HSE06 run on HfZrO4 (Pc, no. 7), titanium substitutional on hafnium, polar orthorhombic phase, Hf and Zr in alternate (001) planes, charge +1, spin 1/2, about C1 symmetry, nucleus: O with 2 Hf at 2.06 to 2.12 Å and 1 Zr at 2.18 Å, 2.72 Å from the atom with the most spin (remark: a lower, rearranged state exists) finished: net p spin on the atom (in its PAW sphere) = 0.032 electrons